compound; space group; case; method; remark; result; observed
Y6CdMgSi4; P4/mmm, No. 123; -; MACE-MPA-0 (machine-learned potential); without LO-TO splitting; top optical phonon 239 cm-1; -
GaCu2La; P6_3/mmc, No. 194; -; DFT-r2SCAN; doubtful; density of states within about 0.2 eV of the Fermi level 0.774 states/eV per atom; -
PbCuSc; P6_3mc, No. 186; -; DFT-PBEsol; -; "density of states within about 0.2 eV of the Fermi level 0.213 states/eV per atom; shear modulus (Hill average) 51.25 GPa; Young's modulus (Hill average) 128.2 GPa; elastic constant C11 165.2 GPa; elastic constant C12 73.84 GPa; elastic constant C13 46.77 GPa"; -
SnLi2Te3; Imm2, No. 44; -; vdW-DF-C09; without LO-TO splitting; top optical phonon 364 cm-1; -
romarchite (tin monoxide); -; -; rev-vdW-DF2; -; calculated smallest direct gap 2.042 eV; smallest direct gap 2.27 eV
ZrIrSi; P-62m; -; DFT-r2SCAN; -; energy of formation -1.17 eV/atom; -
Ni3Pt2Mo3Mn2; P4/mmm, No. 123; (110) plane strained biaxially by +1%; DFT-PBEsol; -; volume 13.3 Å³/atom; -
Co5Al2; R-3m; -; SevenNet-0 (machine-learned potential); -; volume 11.4 Å³/atom; -
La2Ir3PdSi4; P-4m2; -; DFT (LDA); -; density of states within about 0.2 eV of the Fermi level 0.614 states/eV per atom; -
NaCs3Te4; Immm, No. 71; -; B1WC; -; calculated smallest direct gap 1.677 eV; -
HfClI3; P6_3mc, No. 186; -; rev-vdW-DF2; -; calculated smallest direct gap 2.832 eV; -
VSrF6; R-3m, No. 166; collinear AFM, moments changing sign from one (10-11) plane to the next; TASK; -; largest spin moment on one atom 1.045 μB; -
Sn4InPd; P4/mmm, No. 123; -; WC; -; volume 25.8 Å³/atom; -
RuSc2LiO6; C2/m, No. 12; -; DFT-HSE06; -; largest spin moment on one atom 2.157 μB; -
TaCrMg2N4; P2/m, No. 10; under uniaxial strain of +1.5% in the [100] direction; SevenNet-0 (machine-learned potential); -; volume 10.5 Å³/atom; -
Fe13Ge3; Pm-3m, No. 221; -; DFT-r2SCAN; -; net moment 2.09 μB/atom; -